Calculated properties

At the r²SCAN level, the tetragonal barium tungstate(114) surface shows a specific surface energy of 0.55 J m⁻².
At the r²SCAN level, Al1 C1 Y1 in P4/nmm shows a B_0 of 106 GPa.
According to HSE06, SrGa2Te4 in Cccm has a valence band complexity factor N_v*K* from HSE06 of 1.7, a m_h* in the lightest direction (HSE06) of 0.20 m_0, a maximum effective mass of holes over all directions with the HSE06 hybrid functional of 1.55 m_0, a minimum vertical separation between the two highest valence bands near the VBM (HSE06) of 0.00 eV, an assured hole Fermi surface complexity factor (HSE06) of 1.7 and an assured hole density-of-states effective mass (HSE06) of 0.65 m_0.
At the r²SCAN level, Co3SnSi2 in P1 shows a ρ_calc of 7.90 g cm⁻³, an energy above the convex hull of competing phases of 188 meV atom⁻¹, a cohesive energy E_c of 4.59 eV atom⁻¹ and a DOS at the Fermi level of 0.22 per eV per atom.
According to r²SCAN, ScNiZn in Pnma has a magnetization M of 0.00 μ_B/atom.
According to r2SCAN+U, Fe1 K2 Li3 O4 in P2₁/c has a modulus of rigidity (G) of 37 GPa and an E-modulus of 93 GPa.
According to r²SCAN, the (102) surface of ScGeO in P4/nmm has a specific surface energy of 0.99 J m⁻².
At the r2SCAN+rVV10 level, the Cr3Si-type Nb₃Rh(211) surface shows a work function φ of 4.04 eV.